DFT results

Ni3Pt8Cu (P-3m1), (0001) surface by r2SCAN => E_ads(F) from r2SCAN 0.85 eV
tetragonal Au₂RuTi₂ (I4/mmm, no. 139), (001) surface plane, slab: large by r2SCAN => E_ads(F) from r2SCAN -0.63 eV
B33 PtHf (Cmcm, no. 63), (111) surface plane by r2SCAN => E_ads(F) from r2SCAN -2.22 eV
cubic ZnNi₃C (Pm3̄m, no. 221), (100) surface plane, slab: large by r2SCAN => E_ads(F) from r2SCAN -0.89 eV